Relaxed structures from a DFT study of Ga on Al's site near the interface of amorphous Al2O3 on amorphous InGaZn4O7

They can include metastable forms and reference structures, such as a clean host or a free molecule. Learned potentials proposed many of the starting structures, and made any amorphous part.

A periodic cell (Al52Ga11In11O155Zn44), relaxed in r2SCAN:
273
Lattice="11 0 0 0 11 0 0 0 25.5228" pbc="T T T"
Zn 0.388 0.997 0.188
O 5.518 3.813 0.169
O 8.602 7.792 0.193
Al 10.613 4.303 0.35
Zn 3.61 4.267 0.364
Zn 5.082 8.668 0.423
Ga 6.625 0.504 0.529
Zn 2.251 7.128 0.492
O 6.971 9.725 0.586
In 7.611 5.838 0.726
Zn 10.388 8.466 0.835
O 3.193 8.924 0.771
O 2.986 5.661 1.439
O 5.995 7.216 1.431
Zn 8.603 2.223 1.509
O 3.927 1.925 1.637
O 10.392 1.491 1.83
O 7.779 3.962 2.037
O 0.852 7.556 1.966
O 6.856 1.343 2.142
O 10.86 4.4 2.098
In 7.703 8.441 2.169
In 5.737 3.199 2.324
Zn 4.472 6.535 2.437
Zn 1.325 5.65 2.6
O 8.624 6.57 2.61
O 9.678 9.258 2.599
Zn 2.336 8.918 2.707
O 1.682 10.719 2.775
Zn 10.741 10.869 2.868
Ga 3.043 0.966 2.996
Zn 0.329 2.705 3.168
O 4.857 4.872 3.326
Zn 10.442 7.647 3.585
O 3.783 7.939 3.626
In 8.926 4.758 3.672
O 7.004 9.655 3.67
O 2.162 2.414 3.792
O 4.396 10.996 3.788
Zn 6.296 0.67 3.907
O 5.509 2.522 4.402
O 1.947 5.447 4.447
Zn 5.25 8.998 4.458
O 10.171 3.262 4.7
In 3.418 3.821 4.717
Ga 8.565 10.064 4.71
O 10.204 0.077 4.776
Zn 5.713 5.773 4.847
O 0.928 8.366 4.793
O 9.996 6.207 5.02
Zn 2.599 7.268 5.092
O 7.541 5.03 5.293
Zn 0.888 10.257 5.436
O 7.629 0.479 5.451
O 6.342 7.431 5.544
O 9.006 8.522 5.553
Zn 4.256 0.574 5.667
In 0.387 4.735 5.769
Zn 9.435 1.639 5.902
Ga 8.111 6.838 5.88
O 4.667 4.682 6.116
O 2.419 0.22 6.166
In 6.45 3.261 6.221
O 5.028 9.797 6.221
In 10.75 7.848 6.609
O 1.924 3.558 6.665
O 3.283 7.728 6.835
O 5.348 1.498 7.031
Zn 1.564 1.655 7.042
Zn 6.572 10.861 6.99
O 8.211 2.499 7.179
Zn 5.382 8.162 7.239
O 0.737 9.491 7.395
Zn 2.914 9.614 7.37
O 0.628 6.113 7.458
O 10.727 1.474 7.559
O 8.793 6.957 7.683
Zn 4.688 5.135 7.996
Zn 2.376 6.798 8.233
O 6.247 4.045 8.262
O 6.763 9.609 8.439
Zn 9.746 2.886 8.529
Ga 2.004 3.852 8.53
O 5.623 6.771 8.539
Zn 4.249 1.212 8.593
Zn 0.062 10.837 8.621
Zn 7.035 2.367 8.815
O 2.588 2.139 8.937
Zn 7.308 5.631 8.871
Zn 10.285 5.717 8.945
O 3.877 10.319 8.929
O 3.14 5.131 9.174
In 8.38 8.515 9.151
O 8.814 4.502 9.344
O 0.421 3.983 9.434
O 9.538 10.156 9.708
O 5.718 1.403 9.94
O 2.384 7.746 9.857
O 8.616 2.063 10.086
Zn 5.722 10.239 10.085
O 10.45 7.155 10.245
O 1.18 10.973 10.242
O 7.546 7.09 10.428
Zn 5.539 7.3 10.393
In 2.866 9.626 10.681
Ga 8.589 0.392 10.832
In 2.149 1.709 10.99
Ga 1.095 7.274 11.045
Ga 8.459 3.702 11.101
Zn 3.493 5.123 11.213
O 4.784 8.858 11.258
Ga 5.446 2.483 11.388
O 6.637 3.914 11.352
Zn 0.439 4.409 11.377
Zn 10.812 9.998 11.397
O 7.196 10.391 11.365
O 3.753 3.208 11.618
Zn 9.003 6.956 11.723
O 3.481 0.327 11.83
O 9.636 4.956 11.845
O 4.96 6.153 11.947
O 1.203 8.817 12.047
O 1.72 5.789 12.058
O 9.797 0.419 12.213
O 0.743 2.674 12.186
O 9.404 8.638 12.669
Zn 6.495 5.32 12.757
O 8.47 2.654 12.891
Zn 4.752 7.852 12.975
Zn 7.761 9.593 13.02
O 5.656 1.623 13.132
Ga 10.193 1.991 13.136
Al 4.132 0.553 13.423
O 8.014 6.234 13.62
Zn 0.027 8.584 13.681
Zn 9.682 5.296 13.79
Zn 4.296 3.299 13.942
O 3.026 7.544 13.876
Al 2.016 6.089 13.996
Ga 7.117 2.436 14.106
Zn 1.582 2.696 14.145
O 6.341 8.317 14.124
O 2.72 4.45 14.234
O 3.211 1.681 14.313
O 6.186 4.083 14.319
O 0.245 6.675 14.253
O 4.238 10 14.332
O 0.201 1.274 14.447
O 10.535 3.748 14.397
O 7.222 10.63 14.614
O 1.245 9.63 14.833
Al 2.87 8.938 14.923
Al 7.587 7.317 14.966
Al 5.793 9.76 15.248
Al 0.378 0.001 15.552
O 7.79 1.897 15.769
O 9.038 7.843 15.859
Al 8.136 0.192 15.974
Al 5.9 4.769 16.034
O 4.375 5.712 15.991
O 1.867 6.039 16.026
O 9.725 10.439 15.974
O 4.588 3.259 16.131
Al 10.752 3.78 16.111
Al 2.996 4.43 16.119
Al 0.217 6.71 16.071
O 1.495 3.271 16.26
O 6.883 6.362 16.261
O 5.318 0.165 16.555
O 10.105 5.431 16.6
O 3.199 8.439 16.577
O 6.349 8.908 16.712
O 7.382 4.148 16.987
Al 9.74 8.975 16.971
O 0.939 0.511 17.062
Al 4.824 1.794 17.07
O 0.339 8.203 17.075
O 9.853 2.857 17.244
Al 3.483 6.514 17.354
Al 1.616 1.995 17.507
Al 7.951 2.536 17.527
Al 8.496 5.42 17.498
O 7.733 0.025 17.727
Al 6.415 7.479 17.795
Al 1.936 8.68 17.803
O 3.098 4.724 17.915
O 3.287 1.558 17.953
Al 6.07 10.256 17.976
O 6.135 2.334 18.202
O 5.003 6.596 18.406
O 7.76 6.626 18.605
O 2.41 7.215 18.612
O 9.483 9.432 18.677
O 1.088 2.941 18.909
O 2.217 10.034 18.855
O 8.782 1.913 19.109
Al 10.184 3.101 19.087
O 9.156 4.597 19.071
O 5.982 8.835 19.102
Al 8.932 0.145 19.228
O 5.081 0.137 19.33
Al 3.325 0.349 19.253
Al 2.471 4.161 19.419
Al 5.69 3.104 19.701
O 6.42 4.687 20.026
Al 5.208 5.962 20.028
O 1.164 5.287 20.084
Al 8.182 5.634 20.141
Al 10.006 8.505 20.07
O 3.875 3.102 20.177
O 0.731 8.407 20.197
O 10.686 0.255 20.262
Al 2.029 6.984 20.318
Al 1.191 10.143 20.439
O 9.383 6.975 20.489
O 3.585 5.601 20.584
Al 5.025 8.654 20.584
O 7.754 10.816 20.552
Al 6.105 0.341 20.848
O 2.482 0.384 20.818
O 10.549 3.07 20.935
O 3.299 8.315 21.012
O 5.905 2.069 21.13
O 5.806 7.157 21.22
Al 0.536 4.428 21.459
Al 10.722 1.454 21.63
O 9.489 9.196 21.645
O 5.292 9.998 21.668
Al 4.324 2.594 21.88
O 8.24 5.604 22.007
O 1.839 6.619 22.169
Al 8.974 7.337 22.183
Al 8.384 10.506 22.23
O 2.12 3.96 22.297
Al 3.373 5.345 22.352
O 0.941 10.063 22.395
O 9.234 1.143 22.521
Al 2.352 0.301 22.611
O 3.95 1.158 22.83
O 1.086 1.629 22.825
O 4.713 4.094 22.802
Al 2.948 8.054 22.791
O 10.643 4.966 22.887
O 6.835 0.34 22.993
O 7.596 7.967 23.024
Al 5.954 7.207 23.119
O 4.155 6.759 23.218
Al 8.857 4.663 23.333
O 10.351 7.564 23.335
O 7.534 3.391 23.416
Al 10.583 9.367 23.403
Al 5.084 10.54 23.404
O 3.269 9.793 23.466
Al 7.909 1.671 23.58
Al 0.687 6.452 23.558
Al 1.541 3.109 23.828
O 8.938 9.977 23.909
Al 6.016 4.221 24.038
O 5.71 8.846 24.104
O 6.543 5.875 24.234
O 1.829 7.873 24.262
O 1.75 5.085 24.43
Al 7.696 8.888 24.588
O 3.013 2.869 24.756
O 0.223 2.898 25.03
Al 2.141 9.624 24.99
O 5.048 0.419 25.073
O 9.111 4.815 25.105
O 0.288 9.752 25.109
O 2.206 0.403 25.248
O 8.011 1.467 25.298
O 0.676 5.691 25.301
Al 3.632 1.413 25.486

A periodic cell (Al103Ga23In22O310Zn88, charge +2), relaxed in HSE06:
546
Lattice="11 11 0 -11 11 0 0 0 25.5228" pbc="T T T"
Al -7.354 12.373 0.025
Al 3.63 12.378 0.027
Zn 3.568 15.401 0.062
Zn 0.345 0.884 0.167
O -2.41 7.78 0.183
Zn 0.559 12.366 0.166
O -5.416 14.899 0.199
O 5.513 14.888 0.176
O -2.406 18.792 0.174
Al -0.366 4.29 0.335
Zn 3.661 4.322 0.322
Al -0.314 15.619 0.339
Zn 2.277 17.963 0.294
Zn -5.901 8.64 0.372
Zn 5.096 8.671 0.372
Zn 2.254 7.125 0.474
O 6.998 9.731 0.545
Ga -4.342 11.5 0.518
Ga 6.64 11.502 0.48
Zn -0.457 18.95 0.459
O -4.012 9.726 0.584
In -3.386 5.84 0.686
O -7.787 8.835 0.745
In -3.417 16.84 0.675
Zn -0.612 8.45 0.789
O 3.196 8.908 0.777
O 3.004 5.674 1.44
O -4.981 7.204 1.425
O 6.002 7.225 1.4
Zn -2.35 13.289 1.421
O 2.997 16.643 1.424
Zn 8.61 13.195 1.488
O -7.006 12.899 1.686
O 3.959 12.877 1.69
O -0.539 12.58 1.818
O -0.601 1.448 1.869
O -3.192 3.948 2.05
O 0.855 7.55 1.983
O -0.114 4.388 2.086
In -3.282 8.437 2.123
In 7.749 8.461 2.104
O -4.099 12.344 2.131
O 6.849 12.344 2.098
O -3.186 14.956 2.08
O -0.128 15.512 2.123
O 0.848 18.645 2.097
In -5.203 14.19 2.306
In 5.728 14.2 2.261
Zn 4.496 6.546 2.408
Zn 4.463 17.534 2.386
O -2.413 17.567 2.536
Zn 1.336 5.659 2.566
O -2.368 6.571 2.595
Zn -8.615 8.909 2.596
O -1.319 9.286 2.555
Zn 1.362 16.748 2.565
Zn 2.354 8.922 2.664
Zn -0.274 10.911 2.77
O -9.274 10.703 2.885
Zn 10.786 10.84 2.911
O 1.673 10.699 3.017
Ga -7.925 11.961 3.02
Ga 3.049 11.97 3.041
O -1.469 20.347 2.965
Zn 0.352 13.822 3.138
Zn 0.338 2.697 3.155
O -6.115 15.869 3.294
O 4.884 15.884 3.3
Zn -0.581 7.681 3.578
O -7.191 7.936 3.622
O 3.779 7.918 3.621
O -3.982 9.631 3.629
O 6.94 9.579 3.623
In -2.048 15.832 3.646
Zn -0.486 18.722 3.587
In -2.057 4.771 3.651
O 2.198 2.434 3.789
O -6.581 11.027 3.846
O 4.39 11.019 3.838
O 2.183 13.463 3.789
Zn 6.292 11.643 3.859
Zn -4.695 11.681 3.893
O 1.971 5.426 4.42
Zn 5.28 8.94 4.445
Zn -5.701 8.965 4.449
O -5.427 13.558 4.381
O 5.559 13.552 4.351
O 1.971 16.479 4.435
In 3.459 3.839 4.635
Ga 8.613 9.993 4.594
Ga -2.423 10.053 4.642
In 3.445 14.871 4.622
O -0.792 3.307 4.681
O -0.813 11.095 4.714
O -0.789 14.362 4.695
Zn -5.25 5.727 4.837
O 0.913 8.332 4.806
O 10.269 11.118 4.84
Zn -5.245 16.71 4.838
O 0.914 19.37 4.914
O -0.974 6.166 4.993
O -1.013 17.278 4.997
Zn 2.597 7.277 5.073
Zn 2.612 18.337 5.087
O -3.422 5.023 5.284
Zn 0.926 10.264 5.277
O 7.662 11.417 5.349
O -3.415 16.032 5.292
O -1.958 8.468 5.391
O -3.36 11.434 5.437
O -4.649 7.389 5.547
Zn -10.103 10.265 5.481
O 6.315 7.369 5.561
In 0.417 4.75 5.728
Zn -6.767 11.462 5.735
Zn 4.23 11.459 5.724
In 0.405 15.819 5.724
O -2.083 19.588 5.74
Ga -2.881 6.834 5.854
Zn -1.578 12.594 5.914
Zn 9.415 12.559 5.925
Ga -2.913 17.861 5.911
O -6.358 15.64 6.087
O 4.646 15.644 6.078
O -5.909 9.747 6.206
O 5.075 9.743 6.197
O 2.374 11.208 6.183
In -4.555 14.229 6.217
In 6.427 14.209 6.191
O -8.595 11.203 6.261
In -0.269 7.846 6.58
In -0.303 18.875 6.637
O 1.845 3.561 6.687
O 1.822 14.587 6.667
O 3.22 7.733 6.836
Zn 6.617 10.81 6.91
O 3.257 18.732 6.863
Zn -4.42 10.841 6.987
O -5.663 12.472 7.026
O 5.351 12.452 7.007
Zn 1.533 12.667 7.025
Zn 1.539 1.655 7.09
O 8.175 13.452 7.144
Zn -5.647 8.136 7.246
Zn 5.308 8.146 7.244
O -2.813 13.474 7.16
O 0.59 6.103 7.416
O 0.661 9.491 7.36
Zn 2.744 9.586 7.435
O 0.564 17.126 7.433
Zn -8.205 9.572 7.492
O -0.302 12.468 7.549
O 0.697 20.471 7.467
O -0.296 1.471 7.602
O -2.155 7.056 7.624
O -2.245 17.93 7.719
Zn 4.684 5.127 7.977
Zn 4.67 16.11 7.966
Zn 2.337 6.771 8.232
O 6.225 15.015 8.206
O -4.751 15.055 8.211
Zn 2.327 17.78 8.24
O 6.761 9.653 8.449
Zn -1.3 2.861 8.545
Ga 1.974 3.843 8.545
O -5.385 6.737 8.536
O 5.601 6.766 8.536
O -4.235 9.605 8.453
Ga 1.97 14.835 8.526
Zn 0.03 10.827 8.616
Zn -6.761 12.2 8.609
Zn 4.234 12.175 8.578
Zn -1.279 13.853 8.553
Zn 0.032 21.838 8.67
Zn 6.994 13.345 8.803
Zn -3.983 13.401 8.839
Zn -3.748 5.579 8.918
O 3.818 10.294 8.902
O -8.438 13.132 8.93
O 2.556 13.118 8.881
Zn -3.69 16.634 8.861
Zn -0.732 5.716 8.957
O -7.145 10.31 8.95
Zn -0.743 16.703 8.985
O 3.123 5.126 9.131
In 8.325 8.527 9.149
O 3.11 16.125 9.117
In -2.643 8.511 9.165
O -2.21 4.49 9.32
O -2.212 15.468 9.348
O 0.395 4.007 9.431
O 0.396 14.984 9.427
O -1.487 10.141 9.691
O 9.505 10.132 9.709
O 2.318 7.77 9.82
O 2.35 18.761 9.844
O -5.295 12.409 9.942
O 5.684 12.392 9.933
Zn -5.292 10.235 10.105
Zn 5.711 10.246 10.1
O -2.415 13.046 10.089
O 8.566 13.053 10.077
O 1.17 10.964 10.22
O -0.562 7.139 10.254
O -9.82 10.964 10.263
O -0.539 18.127 10.271
O -3.456 7.071 10.399
Zn -5.474 7.28 10.399
Zn 5.533 7.28 10.4
O -3.455 18.094 10.412
In -8.145 9.614 10.715
In 2.851 9.615 10.68
Ga -2.424 11.375 10.833
Ga 8.574 11.384 10.836
In -8.853 12.688 11.005
In 2.14 12.688 10.965
Ga -2.57 3.676 11.113
Ga 1.081 7.274 11.051
Ga -2.561 14.679 11.123
Ga 1.101 18.266 11.066
Zn 3.479 5.103 11.249
O 4.763 8.848 11.232
Zn 3.478 16.097 11.243
O -6.232 8.837 11.252
O 6.61 14.9 11.341
Zn 0.417 4.402 11.396
Zn -0.198 9.988 11.394
O -3.804 10.369 11.363
O 7.188 10.39 11.376
Ga -5.584 13.469 11.407
Ga 5.406 13.475 11.387
O -4.382 14.89 11.359
Zn 0.42 15.393 11.399
Zn -0.211 20.973 11.418
O -7.282 14.182 11.528
O 3.702 14.174 11.473
Zn -2.018 6.949 11.736
Zn -2.006 17.962 11.733
O -1.397 4.933 11.839
O -7.512 11.317 11.835
O 3.469 11.313 11.815
O -1.387 15.936 11.846
O -6.045 6.138 11.943
O 4.953 6.15 11.946
O 1.71 5.786 12.038
O 1.202 8.818 12.037
O 1.717 16.769 12.047
O 1.208 19.811 12.051
O 0.738 2.665 12.171
O -1.202 11.422 12.184
O 9.805 11.442 12.174
O 0.736 13.647 12.158
O -1.588 8.643 12.648
O -1.582 19.661 12.654
Zn -4.528 5.29 12.788
Zn -4.523 16.301 12.776
O -2.543 2.634 12.885
O -2.531 13.634 12.896
Zn -6.258 7.84 12.99
Zn 4.744 7.861 12.98
Zn -3.239 9.584 13.034
Zn 7.759 9.594 13.036
Ga -0.809 1.988 13.139
O -5.36 12.627 13.141
O 5.628 12.638 13.125
Ga -0.804 12.974 13.133
Al -6.875 11.536 13.435
Al 4.116 11.538 13.41
O -2.997 6.236 13.616
O -2.992 17.242 13.604
Zn 0.028 8.58 13.688
Zn 0.033 19.576 13.702
Zn -1.33 5.286 13.798
Zn -1.326 16.285 13.799
O 3.016 7.547 13.875
O 3.016 18.531 13.883
Al 2.015 6.088 14.026
Al 2.017 17.069 14.036
O -4.651 8.32 14.114
O 6.35 8.336 14.111
Ga -3.879 13.424 14.12
Ga 7.118 13.413 14.118
Zn 4.319 14.246 14.099
Zn -6.69 14.265 14.06
Zn 1.574 2.689 14.156
O 2.724 4.444 14.224
O 0.233 6.667 14.237
Zn 1.574 13.692 14.151
O 2.741 15.43 14.233
O 0.234 17.667 14.233
O -6.767 9.984 14.346
O 4.236 9.994 14.334
O -7.801 12.669 14.301
O 3.192 12.661 14.289
O -4.809 15.07 14.334
O 6.194 15.063 14.347
O 0.202 1.248 14.427
O -0.479 3.727 14.396
O 0.198 12.254 14.437
O -0.452 14.737 14.394
O -3.776 10.63 14.618
O 7.216 10.653 14.615
O 1.242 9.63 14.84
Al 2.863 8.934 14.936
O 1.247 20.627 14.853
Al -3.422 7.312 14.981
Al -8.136 8.915 14.95
Al -3.422 18.318 14.964
Al -5.202 9.756 15.253
Al 5.796 9.773 15.257
Al -10.627 11.002 15.564
Al 0.375 11.002 15.565
O -3.207 12.887 15.775
O 7.802 12.894 15.774
O -1.957 18.831 15.837
O -1.951 7.83 15.851
O 4.355 5.702 15.988
O 1.843 6.035 15.998
O -1.278 10.428 15.973
O 9.717 10.427 15.971
Al -2.867 11.182 15.988
Al 8.131 11.187 15.989
Al -5.102 15.781 16.048
O 4.359 16.687 16.017
O 1.827 16.998 15.99
Al -0.248 3.779 16.11
Al 2.974 4.448 16.125
Al 0.196 6.716 16.061
Al -0.236 14.777 16.111
Al 2.967 15.437 16.15
Al 5.903 15.767 16.067
Al 0.195 17.7 16.055
O 4.596 14.241 16.17
O -6.409 14.254 16.151
O -4.165 17.376 16.231
O 1.493 3.276 16.252
O -4.155 6.363 16.25
O 1.498 14.258 16.265
O -0.894 5.425 16.589
O -7.813 8.393 16.59
O 3.192 8.427 16.583
O -5.666 11.163 16.553
O 5.327 11.163 16.565
O -0.902 16.42 16.584
O -4.643 8.892 16.704
O 6.377 8.915 16.705
O -3.607 4.151 16.998
Al -1.263 8.969 16.975
O -3.61 15.158 16.979
Al -1.266 19.961 16.963
O 0.338 8.196 17.075
O 0.93 11.526 17.068
O -10.088 11.55 17.062
Al -6.156 12.787 17.093
Al 4.84 12.782 17.124
O 0.328 19.178 17.066
O -1.149 13.876 17.245
O -1.15 2.88 17.253
Al 3.497 6.516 17.367
Al 3.52 17.489 17.406
Al 1.623 2.01 17.511
Al -2.467 5.385 17.531
Al 1.619 12.999 17.531
Al -3.037 13.543 17.525
Al 7.961 13.533 17.538
Al -2.465 16.378 17.53
O -3.26 11.003 17.731
O 7.732 11.031 17.735
Al -4.579 7.46 17.806
Al 6.427 7.468 17.777
Al 1.931 8.673 17.815
Al 1.918 19.623 17.82
O 3.082 4.74 17.909
O -7.709 12.553 17.94
O 3.077 15.723 17.935
Al -4.914 10.239 17.966
Al 6.077 10.25 17.982
O 3.285 12.538 17.956
O -4.848 13.348 18.207
O 6.165 13.333 18.225
O -5.977 6.567 18.445
O 5.02 6.578 18.394
O -3.214 6.615 18.582
O 2.422 7.215 18.619
O -3.233 17.599 18.578
O 2.421 18.178 18.623
O -1.502 9.432 18.678
O -1.531 20.427 18.661
O -8.784 10.02 18.802
O 1.099 2.958 18.904
O 2.214 10.029 18.864
O 1.09 13.939 18.927
Al -0.801 3.098 19.093
O -1.831 4.591 19.098
O -5.009 8.826 19.086
O 5.972 8.822 19.087
O -2.212 12.901 19.086
O 8.808 12.903 19.107
Al -0.805 14.08 19.097
O -1.833 15.582 19.088
Al -2.057 11.141 19.235
Al 8.934 11.136 19.225
Al -7.667 11.315 19.204
O -5.91 11.129 19.299
O 5.079 11.132 19.329
Al 3.319 11.347 19.261
Al 2.481 4.172 19.419
Al 2.5 15.178 19.479
Al -5.289 14.116 19.706
Al 5.726 14.107 19.727
Al 5.23 5.972 20.024
O -4.558 15.698 20.049
O -4.561 4.699 20.05
O 1.181 5.289 20.097
Al -2.828 5.639 20.145
Al -5.817 5.94 20.087
Al -0.989 8.507 20.073
O 3.93 14.113 20.123
O 1.139 16.288 20.075
Al -2.805 16.627 20.148
O 0.727 19.395 20.113
Al -0.997 19.51 20.055
O 0.737 8.405 20.202
O 10.692 11.232 20.242
O -7.099 14.133 20.162
Al 2.043 6.986 20.324
O -0.328 11.253 20.274
Al 2.03 17.948 20.328
Al -9.794 10.114 20.392
Al 1.175 10.151 20.438
O -1.634 6.987 20.481
O -1.673 18.008 20.473
O 3.607 5.617 20.578
Al -5.959 8.649 20.571
Al 5.034 8.663 20.581
O -3.241 10.816 20.554
O 7.752 10.813 20.553
O 3.566 16.591 20.652
Al -4.896 11.339 20.817
O -8.507 11.374 20.756
O 2.441 11.421 20.804
Al 6.102 11.357 20.848
O -0.419 3.053 20.939
O -0.475 14.037 20.942
O -7.69 8.342 20.965
O 3.312 8.322 21.023
O -5.096 13.064 21.12
O -5.159 7.166 21.202
O 5.825 7.168 21.212
O 5.895 13.075 21.156
Al 0.567 15.364 21.427
Al 0.562 4.412 21.463
Al -0.278 1.425 21.598
O -1.472 20.203 21.64
O -1.501 9.192 21.651
O -5.698 10.006 21.652
O 5.291 10.009 21.661
Al -0.262 12.439 21.669
Al -6.676 13.607 21.861
Al 4.254 13.64 21.862
O -2.721 5.597 22.013
O -2.641 16.56 22.025
O 2.18 14.781 22.066
O 1.823 17.656 22.14
O 1.867 6.604 22.168
Al -2.012 7.331 22.178
Al -2.609 10.503 22.227
Al 8.404 10.499 22.22
Al -1.982 18.309 22.191
O 2.161 3.94 22.258
Al 3.397 5.354 22.336
O 1.011 20.986 22.325
O 0.931 10.091 22.383
Al -8.604 11.25 22.528
O -1.766 12.134 22.53
O 9.237 12.143 22.5
Al 3.277 16.35 22.515
Al 2.332 11.34 22.593
Al -8.047 8.083 22.729
O 1.082 1.511 22.803
Al 2.97 8.059 22.794
O -7.059 12.174 22.802
O 3.947 12.151 22.788
O -6.276 15.092 22.816
O 4.712 15.093 22.832
O -0.321 4.942 22.904
O 1.057 12.638 22.938
O -3.387 7.957 23.017
O 7.627 7.953 23.01
O -4.161 11.338 23
O 6.849 11.329 23.006
O -0.225 15.838 22.957
Al -5.035 7.222 23.089
Al 5.97 7.224 23.099
O -6.805 6.847 23.181
O 4.177 6.763 23.208
Al -2.113 4.66 23.335
O -0.628 7.544 23.318
Al -2.05 15.601 23.343
O -0.579 18.516 23.285
Al -0.368 20.32 23.331
Al -0.412 9.355 23.389
Al -5.896 10.56 23.39
Al 5.066 10.576 23.38
O -3.447 14.386 23.41
O 7.559 14.398 23.429
Al 0.713 6.444 23.546
O -7.699 9.837 23.462
O 3.241 9.826 23.492
Al -3.093 12.665 23.563
Al 7.917 12.672 23.552
Al 0.797 17.371 23.645
Ga 1.565 3.029 23.826
Al 1.642 14.294 23.778
O -2.056 9.968 23.905
O 8.986 9.962 23.882
Al -4.947 15.233 24.02
Al 6.033 15.228 24.02
O -5.242 8.877 24.094
O 5.72 8.859 24.07
O 2.272 16.13 24.1
O -4.442 5.884 24.23
O -4.462 16.894 24.219
O 1.886 18.929 24.205
O 1.867 7.846 24.252
O 1.783 5.109 24.48
Al 7.724 8.902 24.548
Al -3.305 8.89 24.564
O -7.923 13.849 24.833
O 3.016 13.768 24.76
Al -8.832 9.603 24.978
Al 2.118 9.623 24.998
O 0.194 2.829 25.08
O -1.871 4.814 25.115
O 0.3 9.648 25.076
O -5.927 11.437 25.077
O 5.042 11.416 25.073
O 0.389 14.199 25.096
O -1.926 15.768 25.122
O 0.309 20.701 25.078
O 0.698 5.671 25.294
O -2.974 12.475 25.284
O 8.031 12.466 25.275
O -8.777 11.359 25.402
O 0.342 17.188 25.422
O 2.187 11.363 25.467
